Simulation summary

1. PdAl2 (Fm-3m): TPSS density of states N(E) averaged over approximately EF ± 0.4 eV 0.404 states/eV per atom
2. tetragonal CoSiTi (P4/nmm, tetragonal): hybrid DFT (HSE06) density of states N(E) averaged over approximately EF ± 0.4 eV 0.475 states/eV per atom, maximum phonon frequency at Γ (simulation cell) 438.7 cm⁻¹
3. tetragonal Co2GeSiTa8 (P422, tetragonal): DFT (r2SCAN) density of states N(E) averaged over approximately EF ± 0.4 eV 0.788 states/eV per atom, maximum phonon frequency at Γ (simulation cell) 438.9 cm⁻¹, ΔH_mix relative to Ta4CoSi (I422) and Ta4CoGe (I422) -2.436 meV atom⁻¹
4. tetragonal NNi2PtZn (P4/mmm, tetragonal): r²SCAN-L density of states N(E) averaged over approximately EF ± 0.4 eV 0.674 states/eV per atom